| Compound | Space group | Functional | Result |
|---|---|---|---|
| hexagonal Sc3MnAl3Sn2 | P-62m | r2SCAN meta-GGA | volume per atom 19.6 Å^3/atom |
| triclinic C12H8O10P2W2 | P-1 | r2SCAN+rVV10 | mean net atomic charge of W from Bader analysis 1.53 e; mean net atomic charge of H from Bader analysis -0.07 e; mean net atomic charge of C from Bader analysis 0.61 e; mean net atomic charge of P from Bader analysis 1.07 e; mean net atomic charge of O from Bader analysis -1.20 e |
| monoclinic Ta2PtS6 | C2/m | r2SCAN+rVV10 | DOS at E_F 0.11 per eV per atom |
| tetragonal FeRh6Cu | P4/mmm | r2SCAN meta-GGA | DOS at E_F 1.00 per eV per atom |
| rhombohedral SrBiIn2O6 | R3 | r2SCAN meta-GGA | convex hull distance ΔE_hull 75 meV atom⁻¹; cohesive energy of the solid 4.45 eV atom⁻¹; mass density 7.24 g/cm^3; E_form (SOC) -1.809 eV atom⁻¹ |
| cubic ZrCu2Cd | Fm-3m | r2SCAN meta-GGA | Cu–Cd nearest-neighbor distance 2.75 angstrom; Zr–Cu nearest-neighbor distance 2.75 angstrom |
| triclinic Ra2Cu2VF12 | P-1 | r2SCAN+U | magnetisation μ_0M 0.049 T |
| Ti2TaZnC | P4/mmm | r2SCAN meta-GGA | ħω_p (intraband, unscreened) 3.15 eV; lowest principal unscreened plasma frequency 3.00 eV; position of the lowest plasmon resonance 10.14 eV; solar-weighted absorptance of an optically thick sample 48 %; visible light transmittance of a 10 nm film 17 %; hyperbolic window width 0.00 eV |
| In2GaF5 | I4mm | r2SCAN+rVV10 shifted to the HSE06 gap | refractive index at 589 nm (E ⊥ c) 1.92; refractive index at 589 nm for light polarized along c 1.83 |
| monoclinic Cs2GeF4 | P21/m | HSE06 hybrid DFT | theoretical band gap E_g 5.84 eV |
| tetragonal BeCdGe2P4 | I-4 | r2SCAN shifted to the HSE06 gap | theoretical absorption onset energy minus bandgap 0.42 eV; direct absorption edge (α = 10 μm⁻¹) 2.59 eV; absorption coefficient at 589 nm from direct transitions 0.78 per μm; η_max of an ideal 0.5 μm thick solar cell (direct transitions only) 15.9 % |
| monoclinic CoNiPd3 | P21/m | r2SCAN meta-GGA | mean net atomic charge of Co from Bader analysis 0.46 e; mean net atomic charge of Ni from Bader analysis 0.18 e; mean net atomic charge of Pd from Bader analysis -0.21 e |